Calculated properties

Q: What does r2SCAN+rVV10 give for 1-dimethylamino-2-propanol adsorbed on bare Cu(111) (molecularly adsorbed at 1.14 per nm²)?
A: The shortest bond from adsorbate N to surface Cu is 2.23 Å, the largest change in C–N bond distance upon adsorption is 0.026 Å, the largest change in C–H bond distance upon adsorption is 0.015 Å and the largest change in d(C–C) from the free to the adsorbed molecule is -0.012 Å.